First-principles data

r2SCAN+rVV10 with independent particles and G0W0's gap, at 1550 nm gives K2SnGeH6 [Pm] (gap: G0W0, wavelength: 1550, thickness: 500) a sub-direct-gap refractive index n(1550 nm) of 1.94 and a refractive-index anisotropy Δn at 1550 nm (when below the direct energy gap) of 0.070.